According to r²SCAN, a (120)-oriented HfTa2Co2CuInSn2 surface (Amm2) has a surface energy γ of 1.2 J m⁻². At the r²SCAN level, BaCu2Se2 (I4/mmm) shows a G of 22 GPa and a Young's modulus of 60 GPa. According to r²SCAN, RbZr5ON5 (P2_1/m) has a G of 113 GPa and a Young's modulus of 282 GPa. At the r2SCAN, for its lowest face level, Sc10C5Sb4HF (P3m1) shows a specific surface energy of 0.30 J m⁻² and a Φ of 3.66 eV. At the band alignment in G0W0 (on r2SCAN's bands) level, a (010)-oriented Mg3WN4 surface (Pm) (remark: a learned potential puts a cut that couldn't be used 0.30 J/m² lower) shows an E_vac − E_VBM (G0W0, lowest-energy surface) of 6.62 eV and a G0W0 electron affinity of 1.85 eV. According to r²SCAN, a (001)-oriented MnAlSi surface (C2/c) (nonmagnetic calculation) has a surface energy γ of 1.8 J m⁻². According to PBEsol, Lu8O11 (Cc) has a G of 64 GPa and a Young's modulus of 168 GPa. According to r²SCAN, TlTi6O4N4 (P21/m) has an enthalpy of formation of -2.3 eV atom⁻¹. According to HSE06+D3, zinc blende BeSe has a magnetization M of 0.0 μ_B/atom. According to r²SCAN, ZrZnPb (P6_3/mmc) has an enthalpy of formation of 0.0 eV atom⁻¹. At the r²SCAN level, AlNp6O12 (R-3) shows an average surface energy of the equilibrium crystal shape of 0.68 J m⁻², an area fraction of the dominant facet family in the Wulff shape of 86 %, a flatness of the Wulff polyhedron of 1, an elongation of the Wulff shape of 1.35, a Wulff shape sphericity Ψ of 0.83 and a formation energy of a 5-nanometer particle of -3.384 eV atom⁻¹. At the r²SCAN level, ordered W1.5Mo0.5N3 (P2_1) shows an enthalpy of formation of -0.4 eV atom⁻¹. At the r²SCAN level, a (101)-oriented high-pressure orthorhombic WO2 surface shows a surface energy γ of 1.7 J m⁻². At the vdW-DF3-opt2 level, In3Ta2S4 (R-3m) shows a volume of 22 Å3/atom. At the r²SCAN level, LaCoSi (P4/nmm) shows a maximum local magnetic moment of 0.84 Bohr magnetons, a magnetic polarization J of 0.00 T, an unsigned degree of spin polarisation at E_F of 0.00 % and a lowest energy among non-FM spin configurations, referenced to FM of -4 meV per magnetic atom. According to r²SCAN, Nb2O (P-31m) has a volume of 14 Å3/atom.